At the GGA-PBEsol level, V3Al (Pm-3n) (+0.75% uniaxial strain along [110]) shows a calculated density of 5.566 g/cm3, an average nearest-neighbor distance of 2.380 Å, a shortest V–neighbor distance in the first coordination shell of 2.273 Å, a largest V–ligand distance in the first coordination shell of 2.967 Å and a mean ε_trans of -0.361 %.

At the GGA-PBEsol level, Cd₃SeTe₂ (P-3m1) shows a calculated density of 7.323 g/cm3, an average nearest-neighbor distance of 2.913 Å, a unit-cell edge length a of 4.133 Å, a c of 10.29 Å and a first-shell ⟨d⟩ at the Cd site of 2.929 Å.

At the r²SCAN level, Hf₃ZnCd₂Ga₆ (C2/m) shows a calculated density of 9.918 g/cm3, an average nearest-neighbor distance of 2.847 Å, a unit-cell edge length a of 9.925 Å, a lattice constant b of 5.906 Å, a c of 7.113 Å and a ∠(a, c) of the conventional cell of 92.48 degrees.

At the r²SCAN level, Cd₂Zn₃Se₄Te (R3m) shows a calculated density of 5.479 g/cm3, an average nearest-neighbor distance of 2.521 Å, a unit-cell edge length a of 4.178 Å, a c of 51.98 Å and an average Cd-site bond length (4 nearest neighbors) of 2.692 Å.

At the r²SCAN level, Mn₄Rh₄Bi₃Sb (P-43m) shows a calculated density of 9.539 g/cm3, an average nearest-neighbor distance of 2.670 Å, a unit-cell edge length a of 6.216 Å, an average distance between Sb and its 4 nearest neighbours of 2.625 Å and an average distance between Bi and its 4 nearest neighbours of 2.715 Å.

At the GGA-PBEsol level, EuNiZnAl2 (I4mm) shows a calculated density of 6.147 g/cm3, an average nearest-neighbor distance of 2.537 Å, a unit-cell edge length a of 4.091 Å, a c of 10.65 Å and an average Eu-site bond length (16 nearest neighbors) of 3.247 Å.

At the r²SCAN level, PdAu₂Zn (I-4m2) shows a calculated density of 14.80 g/cm3, an average nearest-neighbor distance of 2.811 Å, a unit-cell edge length a of 4.019 Å, a c of 7.860 Å and an average Pd-site bond length (12 nearest neighbors) of 2.821 Å.

According to r²SCAN, Ta₂CrMn₂Fe (C2/m) (remark: doubtful) has a calculated density of 11.74 g/cm3, an average nearest-neighbor distance of 2.546 Å, a unit-cell edge length a of 8.302 Å, a lattice constant b of 4.959 Å, a c of 4.836 Å and a ∠(a, c) of the conventional cell of 124.6 degrees.

At the r²SCAN level, BeZn₃Se₂Te₂ (Pmm2) shows a calculated density of 5.327 g/cm3, an average nearest-neighbor distance of 2.470 Å, a unit-cell edge length a of 4.078 Å, a lattice constant b of 4.090 Å, a c of 11.55 Å and an average Zn-site bond length (4 nearest neighbors) of 2.538 Å.

According to r²SCAN, TaNb₃V₂C₃ (P3m1) has a calculated density of 8.478 g/cm3, an average nearest-neighbor distance of 2.127 Å, a unit-cell edge length a of 3.058 Å, a c of 14.46 Å and an average V-site bond length (3 nearest neighbors) of 2.061 Å.

At the r²SCAN level, rock salt gallium mononitride (Fm-3m) (under uniaxial strain of +1% in the [001] direction) shows a calculated density of 7.349 g/cm3, an average nearest-neighbor distance of 2.106 Å, a shortest N–neighbor distance in the first coordination shell of 2.106 Å, a largest N–ligand distance in the first coordination shell of 2.133 Å and a mean ε_trans of -0.315 %. Measurements on unstrained GaN (wurtzite, P63mc) find a density of 6.0865 g/cm³ (300 K, X-ray density).

At the r²SCAN level, CaInAlCl5F (P1) shows a calculated density of 2.673 g/cm3, an average nearest-neighbor distance of 2.286 Å, a unit-cell edge length a of 6.349 Å, a lattice constant b of 6.351 Å, a c of 6.532 Å and a mean shortest distance from F to any other atom of 1.767 Å.

According to r²SCAN, LuZrPSe (R3m) has a calculated density of 7.572 g/cm3, an average nearest-neighbor distance of 2.665 Å, a unit-cell edge length a of 3.772 Å, a c of 20.08 Å and an average Lu-site bond length (6 nearest neighbors) of 2.794 Å.

According to r2SCAN+D3(BJ), ordered Sn₀.₅Si₀.₅Se₂ (P-1) has a calculated density of 5.343 g/cm3, an average nearest-neighbor distance of 2.524 Å and an average distance between Si and its 6 nearest neighbours of 2.509 Å.

At the r²SCAN level, CuBiTiS₄ (Imma) shows a calculated density of 5.103 g/cm3, an average nearest-neighbor distance of 2.405 Å, a unit-cell edge length a of 7.291 Å, a lattice constant b of 7.485 Å, a c of 10.70 Å and an average Ti-site bond length (6 nearest neighbors) of 2.485 Å.

According to r²SCAN, Zr₂AlN (R3m) has a calculated density of 5.646 g/cm3, an average nearest-neighbor distance of 2.443 Å, a unit-cell edge length a of 3.231 Å, a c of 21.80 Å and an average Al-site bond length (13 nearest neighbors) of 3.158 Å.

According to r²SCAN, LaIrGaN (P4/nmm) has a calculated density of 9.863 g/cm3, an average nearest-neighbor distance of 2.162 Å, a unit-cell edge length a of 3.993 Å, a c of 8.762 Å and an average Ir-site bond length (8 nearest neighbors) of 2.637 Å.

According to r²SCAN, ordered In₀.₂₅Ga₀.₇₅Sb (Pmm2) has a calculated density of 5.547 g/cm3, an average nearest-neighbor distance of 2.678 Å, a unit-cell edge length a of 4.405 Å, a lattice constant b of 8.826 Å, a c of 6.245 Å and an average distance between Sb and its 4 nearest neighbours of 2.703 Å.

According to GGA-PBEsol, ScWO₄ (Cmmm) has a calculated density of 7.049 g/cm3, an average nearest-neighbor distance of 1.969 Å, a unit-cell edge length a of 6.653 Å, a lattice constant b of 6.946 Å, a c of 2.985 Å and an average Sc-site bond length (6 nearest neighbors) of 2.079 Å.

According to r²SCAN, Ti2WRu (Fm-3m) has a calculated density of 10.49 g/cm3, an average nearest-neighbor distance of 2.695 Å, a unit-cell edge length a of 6.224 Å and an average Ru-site bond length (8 nearest neighbors) of 2.695 Å.

According to r²SCAN, ReOs (Pmma) has a calculated density of 21.80 g/cm3, an average nearest-neighbor distance of 2.694 Å, an average distance between Re and its 12 nearest neighbours of 2.725 Å and an average distance between Os and its 12 nearest neighbours of 2.729 Å.

According to r²SCAN, CsBe₄As₃ (P4/mmm) has a calculated density of 4.323 g/cm3, an average nearest-neighbor distance of 2.456 Å, a unit-cell edge length a of 3.812 Å, a c of 10.41 Å and an average Be-site bond length (9 nearest neighbors) of 2.560 Å.

According to r²SCAN, MoNi₃ (P6₃/mmc) has a calculated density of 9.750 g/cm3, an average nearest-neighbor distance of 2.512 Å, a unit-cell edge length a of 5.030 Å, a c of 4.229 Å and a minimum pair distance r_min around Mo sites of 2.515 Å.

According to r²SCAN, InGaAsBi (P3m1) has a calculated density of 6.445 g/cm3, an average nearest-neighbor distance of 2.585 Å, a unit-cell edge length a of 4.388 Å, a c of 7.238 Å and an average As-site bond length (4 nearest neighbors) of 2.626 Å.